When a surface O atom (bonded to Zn, and to Si of the adsorbate; accepting an H bond from O; 0.6 Å above the adsorbate-free surface's top heavy atom) beside reacted trisilylamine (split into H8NSi3 (on O and Zn) and H (on Zn)) on hydroxylated wurtzite ZnO(0001) surface with 5.6 OH per nm² in bridge sites (0.92 nm⁻² coverage) is calculated with r2SCAN+rVV10 (remark: the slab has an unscreened polarization field; other products may be lower), the r(O-Zn) is 1.95 Å, the O–Si(ads) bond length is 1.60 Å and the d(H···A) of the H-bond accepted from O is 1.56 Å.